Simulation summary

[DFT-PBEsol] Ni2MnGa (I4/mmm): mean atomic volume = 12 Å³/atom